Calculated properties

1. monoclinic Rh4 Ru1 [C2/m]: TM calculated band gap 0.00 eV
2. rhombohedral Al2 Co3 Ti2 [R3m]: PBEsol calculated band gap 0.00 eV
3. hexagonal Si1 Sn1(112̄0) slab [P6₃mc], H-terminated 4.2 Å slab: r2SCAN calculated band gap 2.97 eV
4. orthorhombic Ga1 In4 P3 Sb2 [Imm2]: PBEsol calculated band gap 0.00 eV
5. tetragonal As2 K1 O1 Rb1 Sc2(100) slab [I4mm], 10.8-Å-thick slab: HSE12s calculated band gap 0.00 eV
6. tetragonal Ba1 Ca2 Mg1 [P4mm]: HSE06 calculated band gap 0.00 eV
7. MgYPt2Si2 [P-3m1], (11-20) surface, 6.3 Å film: HSE06 calculated band gap 0.00 eV
8. NiAl6 [R-3]: HSE06 calculated band gap 0.00 eV
9. orthorhombic Ru5 Sc6 [Immm]: PBEsol calculated band gap 0.00 eV
10. TaRuRh2 [Cmcm]: HSEsol calculated band gap 0.00 eV
11. tetragonal Mo2 Pt1 Ti3(110) slab [P4/mmm], 6.7-Å-thick slab: HISS calculated band gap 0.00 eV
12. trigonal Al3 Ni2 Pt1 [P3̄m1]: HISS calculated band gap 0.00 eV
13. orthorhombic Co2 Ga5 La1(010) slab [Immm], 6.8-Å-thick slab: r2SCAN calculated band gap 0.00 eV
14. orthorhombic Au3 In1 Pd1(010) slab [Cmcm], 10.7-Å-thick slab: r2SCAN calculated band gap 0.00 eV
15. monoclinic Cr2 S4 Zr1(001) slab [C2/m], 16.2-Å-thick slab: PBEsol calculated band gap 0.00 eV
16. trigonal La2 Sr1(101̄0) slab [P3̄m1], 6.6-Å-thick slab: HSE12s calculated band gap 0.00 eV
17. orthorhombic Al4 Cu1 Pd1 Sc2 [Amm2]: HSE06 calculated band gap 0.00 eV
18. monoclinic Cs5 Na3 Te8 [Cm]: r2SCAN (remark: doubtful: the cells may differ in a second way, such as a distortion that only some of them made, so their differences needn't come from the stated change) calculated band gap 1.14 eV
19. orthorhombic Ag3 Au1 C8 K4 [Fmmm]: HSE06 calculated band gap 3.56 eV
20. tetragonal Ca1 La1 S2(110) slab [P4/mmm], 8.6-Å-thick slab: HISS+SOC calculated band gap 0.00 eV
21. Ta4Rh [I4/m], (110) surface, 15.1 Å film: HSE06 calculated band gap 0.00 eV
22. monoclinic Ge1 N2 O1 Si1 [Cc]: HSE06 calculated band gap 5.59 eV
23. cubic Cr4 S8 Sn1(110) slab [F4̄3m], 10.6-Å-thick slab: r2SCAN calculated band gap 0.00 eV
24. orthorhombic Os1 Te2(010) slab [Pnnm], 16.0-Å-thick slab: HSE06 calculated band gap 0.28 eV
25. MgAl2B6, (10-10) film, about 14 Å thick ({11-20} on the underlying hexagonal axes), with Ga for the outermost Al: PBEsol calculated band gap 0.00 eV
26. MnGe2 [Fmmm]: MS0 calculated band gap 0.00 eV
27. hexagonal Hf1 Mn2 [P6₃/mmc]: PBEsol calculated band gap 0.00 eV
28. orthorhombic Al1 Ca1 Pt1(100) slab [Pnma], 3.5-Å-thick slab: r2SCAN calculated band gap 0.00 eV
29. Sr3IrN3 [P63/m], (0001) surface, 13.1 Å film: LDA (remark: doubtful: so small a gap may close between the k-points) calculated band gap 0.03 eV
30. monoclinic As1 Mg1 P1 Si1(010) slab [Cc], 8.3-Å-thick slab: HISS calculated band gap 1.80 eV
31. trigonal Ba1 Fe2 O9 Sn1 Sr2 [P3̄m1]: LDA calculated band gap 0.00 eV
32. Pd3Pt2Ag3 [Amm2]: HSE06 calculated band gap 0.00 eV